Computed values

Calculations on Ti2V2Mo6ZnGe3C8 [Cm] with r²SCAN yield an atomic volume of 11.7 Å3/atom.

Calculations on MgCd2Te3 [Cmc21] with r2SCAN+rVV10 yield an atomic volume of 34.2 Å3/atom.